First-principles data

crystal  system  theory  remark  result
Cu (111), bare  reaction RuO4 → RuO3* + O* at a full inhibitor layer of butyltrihydroxysilane (bound by Si(nBu)(OH)3 → SiC4H11O3* + ½ H2; 5.4 per nm²), less one molecule per cell,, 1.48 nm² cell, gas at 10 Pa  transition-state theory on optB88-vdW//r²SCAN+rVV10  not checked against measurements; from a constrained structure, not a true saddle; the inhibitors move aside, over an unknown barrier; the rate leaves out the wait in a deeper state, so may be far too fast; the reference layer relaxed to a lower form; the top may be a constrained point on the way into the layer; with estimated vibrations  log10 of the net rate per site in s⁻¹, ignoring competing reactions (150 °C) 0.5; log10 of the net rate per site in s⁻¹, ignoring competing reactions (250 °C) -1.9; log10 of the net rate per site in s⁻¹, ignoring competing reactions (350 °C) -3.5
pristine cubic TaN(100), distorted  reaction Ru(acac)3 → Ru(acac)2* + acac* (Ru(acac)3 = tris(acetylacetonato)ruthenium), 1.54 nm² cell, gas at 10 Pa  transition-state theory on rev-vdW-DF2//r²SCAN+rVV10  this method missed its lab check on sticking probabilities; a structure isn't fully relaxed; crowded by its periodic images; from a constrained structure, not a true saddle; its electronic state is in doubt; the adsorbed molecule has a nearly broken bond; the ideal slab's distortion is peculiar to this cell; with estimated vibrations  log10 of the net rate per site in s⁻¹, ignoring competing reactions (150 °C) 4.1; log10 of the net rate per site in s⁻¹, ignoring competing reactions (250 °C) 4.1; log10 of the net rate per site in s⁻¹, ignoring competing reactions (350 °C) 4.0; log10 of the net rate per site in s⁻¹, ignoring competing reactions (450 °C) 4.0
hydroxylated monoclinic HfO2(-111) surface with 2.3 terminal and 2.3 bridging OH groups per nm²  reaction MoO2Cl2 → MoO2Cl* + Cl* at a full inhibitor layer of butanethiol (bound by BuSH + OH* → C4H9S* + H2O; 3.8 per nm²), less one molecule per cell,, 1.31 nm² cell  optB88-vdW//r²SCAN+rVV10  not checked against measurements; in the adsorbed product the ligand only bridges to the surface  reaction energy (from the separated reactants to the adsorbed products) -1.72 eV
amorphous Si3N4 with 4.3 NH2 and 4.3 NH per nm², carrying the product of N-H* + MoCp2H2 → N-MoH2(C5H5)* + CpH  reaction MoH2(C5H5)* + H2 → MoH3(C5H5)* + H* (with that H on an atom that held the fragment), 1.16 nm² cell, gas at 10 Pa  transition-state theory on rev-vdW-DF2//r²SCAN+rVV10  not checked against measurements; includes a rearrangement of the surface; its edge-sharing tetrahedra may be unusually reactive; one patch of a glass that a learned potential made; the product can fall back, so it assumes a further step that takes 1 s; the slab has a lower form  log10 of the net rate per site in s⁻¹, ignoring competing reactions (150 °C) -12.2; log10 of the net rate per site in s⁻¹, ignoring competing reactions (250 °C) -11.9; log10 of the net rate per site in s⁻¹, ignoring competing reactions (350 °C) -11.7; log10 of the net rate per site in s⁻¹, ignoring competing reactions (450 °C) -11.6
TiN(111), with a full layer of O in the places of the next N, and H on one O in three, carrying the product of O-H* + MoCp2H2 → O-MoH(C5H5)2* + H2  reaction MoH(C5H5)2* + H2 → MoH2(C5H5)* + CpH, 0.93 nm² cell  RPBE//r²SCAN+rVV10  not checked against measurements; the precursor's own reaction is doubtful; the reference surface relaxed to a lower form  reaction energy (from the separated reactants to the separated products) -0.85 eV
wurtzite CoO(0001) with 5.7 bridging OH per nm² (a model of cobalt's native oxide)  bis(dimethylamino)dimethylsilane adsorbed, 1.40 nm² cell  transition-state theory on optB88-vdW//r²SCAN+rVV10  not checked against measurements; includes a rearrangement of the surface; this method nearly closes the oxide's gap  log10 of the rate constant of molecular desorption in s⁻¹ (150 °C) 11.7
Si(100)-(2×1), with one H on each dimer atom, carrying the product of Si-H* + Ru(C6H6)(chd) → Si-Ru(C6H6)(chd·H)*  reaction Ru(C6H6)(chd·H)* + H2 → RuH(C6H6)* + chd·H2, 1.18 nm² cell  optB88-vdW//r²SCAN+rVV10  not checked against measurements  reaction energy (from the separated reactants to the separated products) -0.33 eV
W (110), bare  reaction Hf(NMe2)4 → Hf(NMe2)3* + NMe2* (Hf(NMe2)4 = tetrakis(dimethylamido)hafnium) at a full inhibitor layer of diethyl disulfide (bound by Et2S2 → 2 C2H5S*; 2.7 per nm²), 1.48 nm² cell, gas at 10 Pa  transition-state theory on r²SCAN+rVV10  not checked against measurements; from a constrained structure, not a true saddle; the inhibitors move aside, over an unknown barrier; the top is only an upper limit; the top may be a constrained point on the way into the layer; with estimated vibrations  log10 of the prefactor of the reaction from the adsorbed state in s⁻¹ (250 °C) 8.5
amorphous InGaZnO4 with 6.9 OH per 100 Å² of surface  reaction O-H* + MoF6 → O-MoF5* + HF (with that O pulled off the surface in the product's settled form), 1.16 nm² cell, gas at 10 Pa  transition-state theory on rev-vdW-DF2//r²SCAN+rVV10  not checked against measurements; a lower, reacted state exists; one patch of a glass that a learned potential made; other bonds change too; the slab has a lower form; with estimated vibrations  Arrhenius activation energy of desorption of the gaseous product (250 °C) 0.84 eV; log10 of the rate constant of desorption of the gaseous product in s⁻¹ (250 °C) 8.3
hydroxylated wurtzite ZnO(0001), with 5.6 bridging OH per nm²  reaction O-[C3H9Si]* + HfCl4 → O-HfCl3* + [C3H9Si]Cl at a full inhibitor layer of (dimethylamino)trimethylsilane (bound by SiMe3(NMe2) + H* → SiC3H9* + C2H7N; 2.8 per nm²), 1.44 nm² cell  ωB97M-V//r²SCAN+rVV10  not checked against measurements; the polar slab has an unscreened field; the top may be a constrained point on the way into the layer  transition-state energy (relative to the separated reactants) 0.06 eV
amorphous Ta2O5 with 4.7 OH per 100 Å² of surface  reaction [C4H9S]* + MoCl5 → Cl* + [C4H9S]MoCl4 at a full inhibitor layer of butanethiol (bound by BuSH + OH* → C4H9S* + H2O; 3.1 per nm²), less one molecule per cell,, 1.27 nm² cell, gas at 10 Pa  transition-state theory on HSE06-D3(BJ)//r²SCAN+rVV10  not checked against measurements; one patch of a glass that a learned potential made; the slab has a lower form; with estimated vibrations  Arrhenius activation energy of the reaction from the adsorbed state (400 °C) 0.06 eV; log10 of the rate constant of the reaction from the adsorbed state in s⁻¹ (400 °C) 12.8; log10 of the reverse rate constant in s⁻¹ (400 °C) 12.0; log10 of the rate constant of desorption of the gaseous product in s⁻¹ (400 °C) 11.7
amorphous SiO2 with 4.1 OH per 100 Å² of surface  HfCl4 adsorbed on a full inhibitor layer of octylphosphonic acid (bound by OctPO3H2 + OH* → PC8H18O3* + H2O; 4.1 per nm²), less one molecule per cell,, 1.45 nm² cell  r²SCAN+rVV10  not checked against measurements; it binds more strongly between the inhibitors; one patch of a glass that a learned potential made; the reference layer relaxed to a lower form; the slab has a lower form  molecular adsorption energy (negative if bound) -0.66 eV
amorphous MoO3 with 4.1 OH per nm² (a model of molybdenum's native oxide)  reaction O-H* + Ru(EtCp)2 → O-Ru(EtCp)* + EtCpH (Ru(EtCp)2 = bis(ethylcyclopentadienyl)ruthenium) at a full inhibitor layer of bis(dimethylamino)dimethylsilane (bound by SiMe2(NMe2)2 + H* → SiC4H12N* + C2H7N; 2.0 per nm²), less one molecule per cell,, 1.46 nm² cell, gas at 10 Pa  transition-state theory on HSE06-D3(BJ)//r²SCAN+rVV10  not checked against measurements; from a constrained structure, not a true saddle; one patch of a glass that a learned potential made; the adsorbed precursor is ionized, so this holds only at about one per cell; with estimated vibrations  log10 of the rate constant of the reaction from the adsorbed state in s⁻¹ (250 °C) -9.8
hydroxyl-covered hexagonal La2O3(0001) (OH coverage 10.0 nm⁻²)  reaction O-H* + Hf(NMe2)4 → O-Hf(NMe2)3* + HNMe2 (Hf(NMe2)4 = tetrakis(dimethylamido)hafnium) at a full inhibitor layer of aniline (bound by aniline + OH* → C6H6N* + H2O; 3.3 per nm²), 1.20 nm² cell  r²SCAN+rVV10  not checked against measurements; a higher saddle may lie on the way; an unconfirmed saddle; the slab has a lower form; the surface has many forms, and lower ones may exist  transition-state energy (relative to the separated reactants) 1.37 eV; activation barrier (from the adsorbed state) 2.15 eV; shift of the transition-state energy by the inhibitor (inhibited less uninhibited surface, each at its best site) 3.09 eV
(2×1)-O/Mo(110) with 1/2 ML of O at 3-fold sites  inhibitor layer of aniline (bound by aniline → C6H6N* + ½ H2), 1.82 nm² cell  RPBE//r²SCAN+rVV10  r2SCAN+rVV10 missed its lab check on layers' densities and losses  reaction energy per added molecule (from 0 to 0.6 per nm²) 0.36 eV
Ru (0001), bare  reaction CoCp2 → C10H9Co* + H* (by C-H scission; CoCp2 = bis(cyclopentadienyl)cobalt) at a full inhibitor layer of butanethiol (bound by BuSH → C4H9S* + ½ H2; 5.7 per nm²), 1.57 nm² cell  r²SCAN+rVV10  not checked against measurements; a structure isn't fully relaxed; from a constrained structure, not a true saddle; the inhibitors move aside, over an unknown barrier  transition-state energy (relative to the separated reactants) 4.18 eV; activation barrier (from the adsorbed state) 4.71 eV; shift of the transition-state energy by the inhibitor (inhibited less uninhibited surface, each at its best site) 5.79 eV
clean NiAl(110) surface  reaction HfCp(NMe2)3 → C11H22HfN3* + H* (by C-H scission; HfCp(NMe2)3 = (cyclopentadienyl)tris(dimethylamido)hafnium), 0.92 nm² cell, gas at 10 Pa  transition-state theory on rev-vdW-DF2//r²SCAN+rVV10  this method missed its lab check on sticking probabilities; crowded by its periodic images  Arrhenius activation energy of the reaction from the adsorbed state (250 °C) 1.09 eV; log10 of the rate constant of the reaction from the adsorbed state in s⁻¹ (250 °C) 4.9
a-WO3 surface (4.1 OH nm⁻²) representing the native oxide of tungsten  reaction [C2H5O]* + MoCl5 → Cl* + [C2H5O]MoCl4 at a full inhibitor layer of ethanol (bound by EtOH + OH* → C2H5O* + H2O; 3.4 per nm²), 1.46 nm² cell, gas at 10 Pa  transition-state theory on r²SCAN+rVV10  not checked against measurements; a higher saddle may lie on the way; an unconfirmed saddle; one patch of a glass that a learned potential made; with estimated vibrations  log10 of the net rate per site in s⁻¹, ignoring competing reactions (250 °C) -9.5; log10 of the net rate per site in s⁻¹, ignoring competing reactions (400 °C) -7.5; log10 of the net rate per site in s⁻¹, ignoring competing reactions (550 °C) -6.1
amorphous Al2O3 with 7.2 OH per nm²  reaction O-H* + MoO2Cl2 → O-MoO2Cl* + HCl at a full inhibitor layer of (dimethylamino)dimethyl(octyl)silane (bound by SiMe2(nOct)(NMe2) + H* → SiC10H23* + C2H7N; 2.7 per nm²), 1.11 nm² cell, gas at 10 Pa  transition-state theory on optB88-vdW//r²SCAN+rVV10  not checked against measurements; an unconfirmed saddle; one patch of a glass that a learned potential made; the slab has a lower form; with estimated vibrations  log10 of the net rate per site in s⁻¹, ignoring competing reactions (250 °C) -8.6; log10 of the net rate per site in s⁻¹, ignoring competing reactions (400 °C) -7.1; log10 of the net rate per site in s⁻¹, ignoring competing reactions (550 °C) -6.1
bare Pt(111)  reaction [C2H3O2]* + MoO2Cl2 → Cl* + [C2H3O2]MoO2Cl* at a full inhibitor layer of acetic acid (bound by AcOH → C2H3O2* + ½ H2; 7.2 per nm²), 1.67 nm² cell, gas at 10 Pa  transition-state theory on optB88-vdW//r²SCAN+rVV10  not checked against measurements; with estimated vibrations  log10 of the rate constant of the reaction from the adsorbed state in s⁻¹ (400 °C) 0.0
amorphous TiO2 with 4.1 OH per nm²  reaction O-H* + Ru(EtCp)(NC4H4) → O-Ru(EtCp)* + pyrrole (Ru(EtCp)(NC4H4) = (ethylcyclopentadienyl)(pyrrolyl)ruthenium), 1.46 nm² cell, gas at 10 Pa  transition-state theory on r²SCAN+rVV10  not checked against measurements; one patch of a glass that a learned potential made  log10 of the prefactor of desorption of the gaseous product in s⁻¹ (250 °C) 17.7; log10 of the rate constant of desorption of the gaseous product in s⁻¹ (250 °C) 8.8